Computed values

compound; symmetry; case; method; remark; principal value of A(⁶⁹Ga) closest to zero [MHz]; ⁶⁹Ga principal hyperfine coupling constant (second largest in magnitude) [MHz]; largest-magnitude principal value of the ⁶⁹Ga hyperfine tensor [MHz]
wurtzite GaN; -; B_Ga-Mn_Ga associate, charge -1, spin 5/2, about C1 symmetry, nucleus: Ga with 4 N at 1.91 to 1.96 Å, 3.17 Å from the atom with the most spin, mean of 2 alike; HSE06; the isotropic part lacks core polarization; 7.13; 7.88; 9.37
monoclinic Ga2O3; -; W_Ga center, charge +1, spin 1, on the Ga site with 6 O at a mean 2.00 Å, about C1 symmetry, nucleus: Ga with 4 O at 1.82 to 1.86 Å, 3.41 Å from the atom with the most spin; HSE06; the isotropic part lacks core polarization; 31.1; 31.3; 36.0
zincblende GaP; -; Mg_Ga-v_P associate, charge +1, spin 1/2, about C3v symmetry, nucleus: Ga with 4 P at 2.36 to 2.39 Å, 3.67 Å from the atom with the most spin, mean of 3 alike; HSE06; "this charge is never the stable one; the isotropic part lacks core polarization"; 11.2; 11.6; 16.1
zincblende GaAs; F-43m; W_Ga center, charge +1, spin 1, about Td symmetry, nucleus: Ga with 4 As at 2.45 to 2.49 Å, 4.04 Å from the atom with the most spin, mean of 12 alike; HSE06; the isotropic part lacks core polarization; 49.7; 49.7; 58.7
monoclinic ZrO2; P21/c; Ga on Zr's site next to Sc on Zr's site, charge -1, spin 1/2, about C1 symmetry, nucleus: Ga with 6 O at 1.92 to 2.11 Å, part of the defect, 2.11 Å from the atom with the most spin; HSE06; "this charge is never the stable one; the isotropic part lacks core polarization"; -52.0; -52.5; -55.0